First-principles data

Y2PCl3 (P4/mmm), S substituting for P, 1 in 4 / LDA / density of states within about 0.4 eV of the Fermi energy 0.148 states/eV per atom
CoCuAl4 intermetallic (P4/mmm), neutral antisite Al on the Cu sublattice, 24 atoms/cell / SCAN / density of states within about 0.4 eV of the Fermi energy 0.429 states/eV per atom
δ-titanium hydride (Fm-3m) / r2SCAN / density of states within about 0.4 eV of the Fermi energy 0.439 states/eV per atom
tantalum niobium selenide TaNbSe8 (P422) / PBE / density of states within about 0.4 eV of the Fermi energy 0.271 states/eV per atom / ΔE_mix vs. P4/mcc TaSe4 and P4/mcc NbSe4 -0.807 meV atom⁻¹